First-principles data

When an O atom (bonded to 1 In and 2 Ga; to 2 In and 2 Ga without the defect; 2.21 Å from the defect) at an O vacancy (charge +2; the missing O was bonded to 1 In and 2 Ga; nearest metals Ga at 1.9 Å, Ga at 2.2 Å, In at 2.3 Å, Zn at 2.8 Å and Zn at 2.9 Å) in amorphous InGaZnO4 is calculated with HSE06 on r2SCAN geometries (remark: such values missed their lab check; a learned potential made the glass), the ¹⁷O quadrupolar coupling constant C_Q is 5.52 MHz.